At the transition-state theory on rev-vdW-DF2//r2SCAN+rVV10 level, the reaction Mo(cht)(CO)3 → Mo(cht)(CO)2* + CO* (Mo(cht)(CO)3 = tricarbonyl(cycloheptatriene)molybdenum) at a full inhibitor layer of acetylacetone (enol) (bound by Hacac → C5H7O2* + ½ H2; 2.7 per nm²) on bare W(110) (1.48 nm² cell, gas at 10 Pa) (remark: not checked against measurements; from a constrained structure, not a true saddle; other bonds change too; the top may be a constrained point on the way into the layer; with estimated vibrations) shows an activation energy of the reaction from the adsorbed state, from the local Arrhenius slope at 250 °C of 1.90 eV, a log10[k(250 °C)/s⁻¹] for the adsorbed precursor state reacting of -8.9, a log10 of the back-reaction rate constant in s⁻¹ at 250 °C of -6.2 and a log10 of the reactive sticking coefficient at 250 °C of -22.8.

According to transition-state theory on ωB97M-V//r2SCAN+rVV10, the reaction Ru(tmm)(CO)3 → Ru(tmm)(CO)2* + CO (Ru(tmm)(CO)3 = tricarbonyl(trimethylenemethane)ruthenium) at a full inhibitor layer of acetic acid (bound by AcOH + NH2* → C2H3O2* + NH3; 4.3 per nm²), less one molecule per cell, on a-Si3N4 with 4.3 NH2/nm² and 4.3 NH/nm² (A = 1.16 nm², P = 10 Pa) (remark: not checked against measurements; its edge-sharing tetrahedra may be unusually reactive; one patch of a glass that a learned potential made; the slab has a lower form; with estimated vibrations) has an activation energy of the reaction from the adsorbed state, from the local Arrhenius slope at 250 °C of 1.53 eV, a log10[k(250 °C)/s⁻¹] for the adsorbed precursor state reacting of -1.3, a log10 of the back-reaction rate constant in s⁻¹ at 250 °C of 6.5 and a log10 of the reactive sticking coefficient at 250 °C of -13.0.

At the transition-state theory on HSE06-D3(BJ)//r2SCAN+rVV10 level, the reaction O-H* + MoO2Br2 → O-MoO2Br* + HBr at a full inhibitor layer of bis(dimethylamino)dimethylsilane (bound by SiMe2(NMe2)2 + H* → SiC4H12N* + C2H7N; 2.1 per nm²) on amorphous SiO2 with 4.1 OH per nm² (1.45 nm² cell, gas at 10 Pa) (remark: not checked against measurements; an unconfirmed saddle; one patch of a glass that a learned potential made; the slab has a lower form; with estimated vibrations) shows an activation energy of the reaction from the adsorbed state, from the local Arrhenius slope at 400 °C of 0.82 eV, a log10[k(400 °C)/s⁻¹] for the adsorbed precursor state reacting of 7.1, a log10 of the back-reaction rate constant in s⁻¹ at 400 °C of 10.8 and a log10 of the reactive sticking coefficient at 400 °C of -5.1.

At the transition-state theory on r2SCAN+rVV10 level, the reaction [C4H9S]* + AlCl3 → Cl* + [C4H9S]AlCl2 at a full inhibitor layer of butanethiol (bound by BuSH → C4H9S* + ½ H2; 5.7 per nm²) on clean Ru(0001) (A = 1.57 nm², P = 10 Pa) (remark: not checked against measurements; from a constrained structure, not a true saddle; the top may be a constrained point on the way into the layer; with estimated vibrations) shows an activation energy of the reaction from the adsorbed state, from the local Arrhenius slope at 250 °C of 1.92 eV, a log10(ν / s⁻¹) of the reaction out of the adsorbed state at 250 °C of 13.5, a log10[k(250 °C)/s⁻¹] for the adsorbed precursor state reacting of -5.0, a log10 of the back-reaction rate constant in s⁻¹ at 250 °C of 4.5 and a log10 of the reactive sticking coefficient at 250 °C of -17.7.

According to transition-state theory on rev-vdW-DF2//r2SCAN+rVV10, the reaction MoOF4 → MoOF3* + F* at a full inhibitor layer of acetic acid (bound by AcOH → C2H3O2* + ½ H2; 5.6 per nm²), less one molecule per cell, on clean (100) surface of TiN (A = 1.78 nm², P = 10 Pa) (remark: not checked against measurements; with estimated vibrations) has an activation energy of the reaction from the adsorbed state, from the local Arrhenius slope at 400 °C of 0.74 eV, a log10[k(400 °C)/s⁻¹] for the adsorbed precursor state reacting of 7.7, a log10 of the back-reaction rate constant in s⁻¹ at 400 °C of 12.4 and a log10(r_fwd / s⁻¹) per site at 400 °C, reverse reaction neglected of 4.2.

According to transition-state theory on rev-vdW-DF2//r2SCAN+rVV10, the reaction MoF6 → MoF5* + F* on bare Cu(100) (1.01 nm² cell, gas at 10 Pa) (remark: this method missed its lab check on sticking probabilities) has an activation energy of the reaction from the adsorbed state, from the local Arrhenius slope at 250 °C of 1.11 eV, a log10[k(250 °C)/s⁻¹] for the adsorbed precursor state reacting of 0.9, a log10 of the back-reaction rate constant in s⁻¹ at 250 °C of 8.1 and a log10(r_fwd / s⁻¹) per site at 250 °C, reverse reaction neglected of -0.1.

According to transition-state theory on optB88-vdW//r2SCAN+rVV10, the reaction O-H* + GaCl3 → O-GaCl2* + HCl at a full inhibitor layer of (dimethylamino)trimethylsilane (bound by SiMe3(NMe2) + H* → SiC3H9* + C2H7N; 2.7 per nm²), less one molecule per cell, on amorphous Al2O3 with 7.2×10¹⁴ OH/cm² (A = 1.11 nm², P = 10 Pa) (remark: not checked against measurements; from a constrained structure, not a true saddle; one patch of a glass that a learned potential made; the slab has a lower form; the true top may be higher; with estimated vibrations) has an activation energy of the reaction from the adsorbed state, from the local Arrhenius slope at 250 °C of 1.25 eV, a log10[k(250 °C)/s⁻¹] for the adsorbed precursor state reacting of 1.0 and a log10 of the reactive sticking coefficient at 250 °C of 0.0.

At the transition-state theory on rev-vdW-DF2//r2SCAN+rVV10 level, the reaction HfCl4 → HfCl3* + Cl* on HfO2 (amorphous, bare surface) (A = 1.19 nm², P = 10 Pa) (remark: this method missed its lab check on sticking probabilities; an unconfirmed saddle; one patch of a glass that a learned potential made; other bonds change too; the adsorbed molecule has a nearly broken bond; with estimated vibrations) shows an activation energy of the reaction from the adsorbed state, from the local Arrhenius slope at 250 °C of 0.07 eV, a log10[k(250 °C)/s⁻¹] for the adsorbed precursor state reacting of 12.5 and a log10(r_fwd / s⁻¹) per site at 250 °C, reverse reaction neglected of 4.1.

According to transition-state theory on rev-vdW-DF2//r2SCAN+rVV10, the reaction BuSH → SBu* + H* (by S-H scission; BuSH = butanethiol) on clean Mo(110) (A = 1.12 nm², P = 10 Pa) (remark: this method missed its lab check on sticking probabilities) has an activation energy of the reaction from the adsorbed state, from the local Arrhenius slope at 250 °C of 0.13 eV, a log10[k(250 °C)/s⁻¹] for the adsorbed precursor state reacting of 11.1, a log10 of the back-reaction rate constant in s⁻¹ at 250 °C of -4.7 and a log10 of the reactive sticking coefficient at 250 °C of 0.0.